Task: estimate the revPBE result for CoGa₂O₄ (cobalt gallate) (Fd3̄m) (+2% uniaxial strain along [110]).
Answer: largest spin moment on one atom 2.618 μB

Q: What does DFT (PBE) give for NbTa₂N₃ (P3̄m1)?
A: The volume is 11.0 Å³ per atom.

Q: What does DFT (PBE) give for Sn₂CuAu (Pnnm) (-1% uniaxial strain along [001])?
A: The density of states within about 0.2 eV of the Fermi level is 0.339 states/eV per atom, the energy relative to the unstrained cell is 0.407 meV/atom and the uniaxial stress, positive in tension is -0.482 GPa.

Q: What does DFT (PBEsol) give for AlGa₂In₂As₅ (Cm) (+0.5% uniaxial strain along [001])?
A: The volume is 24.9 Å³ per atom.